DFT results

We ran HSE06 on a pair made of substitutional Al and substitutional In (Al_Si–In_Si) in c-Si (net spin 0 μB at charge 0 and 1 μB at charge -1) and found that its ΔQ (0/-1) is 1.98 amu^½ Å and its largest atom displacement on changing charge state, 0/-1 is 0.18 Å.
We ran HISS on C on Al's site in wurtzite AlN (P63mc) (net spin 1 μB at charge -2 and 0 μB at charge -3, in a metastable form at charge -2) (remark: one charge is never the lowest (negative U)) and found that its ΔQ (-2/-3) is 1.49 amu^½ Å and its largest atom displacement on changing charge state, -2/-3 is 0.15 Å.
We ran HSE06 on interstitial O near the Al2O3/Si(001) interface (1.9 Å into the Si from interface 2, the lower (001) face of Si against Al2O3, bonded to 2 Si at charge 0, bonded to 2 Si at charge -2) (remark: one site in one model; a metastable level; includes a wider rearrangement of the stack; its rebonding leaves an atom further out short of a bond; not converged with the cell's size; its depth differs with its charge; this method missed its lab check) and found that its ΔQ (-1/-2) is 3.0 amu^½ Å.
We ran DD-r2SCAN on Al on C's site in 4H-SiC (P63mc) (on the quasi-cubic site of C, net spin 1 μB at charge +2 and 2 μB at charge +1, in a metastable form at charge +1) (remark: the same atoms are lower as another defect; the spin is unsure) and found that its ΔQ (+2/+1) is 4.04 amu^½ Å and its largest atom displacement on changing charge state, +2/+1 is 0.54 Å.
When As on the O site (As_O) in monoclinic ZrO2 (P2_1/c) (on the O site with 3 Zr neighbours at a mean 2.09 Å, net spin 0 μB at charge +5 and 1 μB at charge +4, in a metastable form at charge +4) is calculated with DD-r2SCAN (remark: it has rearranged away from the named sites; one charge is never the lowest (negative U)), the ΔQ (+5/+4) is 2.62 amu^½ Å and the largest atom displacement on changing charge state, +5/+4 is 0.17 Å.
We ran r2SCAN on a pair made of Ca on the Ga site and a Ga monovacancy (Ca_Ga–V_Ga) in wurtzite GaN (net spin 2 μB at charge -2 and 1 μB at charge -3) (remark: one charge is never the lowest (negative U); the pair isn't bound at some charges) and found that its ΔQ (-2/-3) is 1.37 amu^½ Å and its largest atom displacement on changing charge state, -2/-3 is 0.08 Å.
We ran HSE06 on a pair made of N on the O site and antisite Zn on the Ga sublattice (N_O–Zn_Ga) in InGaZnO4 (P2/m) (with its cations ordered, on the O site with 1 Ga + 3 In neighbours at a mean 2.15 Å, net spin 1 μB at charge +3 and 2 μB at charge +2, in a metastable form at charge +2) (remark: it has rearranged away from the named sites; an unsure charge correction) and found that its ΔQ (+3/+2) is 3.97 amu^½ Å and its largest atom displacement on changing charge state, +3/+2 is 0.21 Å.
When a pair made of P on the Si site and a N monovacancy (P_Si–V_N) in beta-Si3N4 (on the N site with 3 Si neighbours at a mean 1.74 Å, net spin 0 μB at charge 0 and 1 μB at charge -1) is calculated with HSE06 (remark: one charge is never the lowest (negative U)), the ΔQ (0/-1) is 1.72 amu^½ Å and the largest atom displacement on changing charge state, 0/-1 is 0.15 Å.
When interstitial oxygen close to the interface of amorphous Al2O3 with the (001) face of In2O3 in the bixbyite structure (2.7 Å into the amorphous Al2O3 from interface 2, bonded to 1 Al + 1 In + 1 O at charge +2, bonded to 2 Al + 2 In at charge -2) is calculated with HSE06 (remark: one site in one model; not converged with the cell's size; its depth differs with its charge; this method missed its lab check; includes rebonding), the ΔQ (+2/0) is 16.7 amu^½ Å.
We ran DD-r2SCAN on a pair made of Sc on the Hf site and an O monovacancy (Sc_Hf–V_O) in monoclinic HfO2 (P2_1/c) (on the O site with 4 Hf neighbours at a mean 2.20 Å, net spin 0 μB at charge -1 and 1 μB at charge -2) (remark: the pair isn't bound at some charges) and found that its ΔQ (-1/-2) is 2.19 amu^½ Å and its largest atom displacement on changing charge state, -1/-2 is 0.09 Å.
We ran HISS on a pair made of F on the O site and a H interstitial defect (F_O–H_i) in ordered Hf0.5Zr0.5O2 (Pc) (on the O site with 1 Hf + 2 Zr neighbours at a mean 2.11 Å, net spin 0 μB at charge 0 and 1 μB at charge -1) (remark: one charge is never the lowest (negative U)) and found that its ΔQ (0/-1) is 2.88 amu^½ Å and its largest atom displacement on changing charge state, 0/-1 is 0.25 Å.
When Sn on In's site next to a vacancy of O in bixbyite In2O3 (Ia-3) (on the In site with 6 O neighbours at a mean 2.19 Å, net spin 0 μB at charge +3 and 1 μB at charge +2) is calculated with DD-r2SCAN (remark: one charge is never the lowest (negative U); the pair isn't bound at some charges), the ΔQ (+3/+2) is 2.50 amu^½ Å and the largest atom displacement on changing charge state, +3/+2 is 0.17 Å.